Compound, Symmetry, System, Theory, Work function φ [eV]
(110)-oriented Sc2RuBi surface, "P4/mmm, no. 123", 4.6 Å slab, LDA, 4.25